Zr6ScGa2C3 (C2/m); MACE-MPA-0 (machine-learned potential); G_VRH: 36.35 GPa; Young's modulus E in the Hill approximation: 94.73 GPa; VRH Poisson's ratio: 0.303; longitudinal sound velocity vl (polycrystalline): 4.612 km s⁻¹; transverse wave speed cT in a polycrystalline solid: 2.451 km s⁻¹; Debye temperature from elastic wave velocities: 313.7 K
BiIn₂SbTe₄ (No. 10); HISS; volume per atom: 32.8 A^3/atom
CaZnC2N4 (R-3m), 2 + 2 superlattice; PET-OMat-S (machine-learned potential); volume per atom: 12.9 A^3/atom
MoTa₇ (No. 123); PBEsol+DMFT; highest long-lived on-site d-electron moment in the paramagnetic (PM) phase: 0.065 Bohr magnetons; largest unscreened (instantaneous) d-shell local moment: 1.737 Bohr magnetons; quasiparticle mass renormalization: 1.011